DFT results

compound  space group  functional  remark  result
Cd<sub>4</sub>AsPAt<sub>2</sub>  I-4  DFT (PBEsol)  -  hole mass (harmonic mean over directions) 0.104 m_e; shear modulus (Hill average) 10.36 GPa; Young's modulus (Hill average) 28.30 GPa; highest zone-centre vibration of the computed cell 342.9 cm⁻¹; energy of mixing from Cd2PAt and Cd2AsAt in the I-42d structure 0.692 meV/atom; Poisson's ratio (Hill average) 0.366
RbNaLi2Te2  P4mm  PBEsol+SOC  doubtful  hole mass (harmonic mean over directions) 0.663 m_e
SnGe<sub>3</sub>Se<sub>3</sub>Te  Pm  MS1  -  hole mass (harmonic mean over directions) 0.380 m_e
Cs<sub>4</sub>Br<sub>2</sub>IClF<sub>4</sub>  Amm2  DFT (PBEsol)  doubtful  hole mass (harmonic mean over directions) 2.751 m_e
K2LiTlI4  P2/m  r2SCAN meta-GGA  -  hole mass (harmonic mean over directions) 1.069 m_e
Pb<sub>2</sub>ZnSeTe<sub>2</sub>  I-4m2  DFT (PBEsol)  -  hole mass (harmonic mean over directions) 0.495 m_e
Sn<sub>3</sub>MgO<sub>4</sub>  Amm2  LAK  -  hole mass (harmonic mean over directions) 0.763 m_e
CsKAg2ZrS4  P2  DFT (PBEsol)  doubtful  hole mass (harmonic mean over directions) 0.775 m_e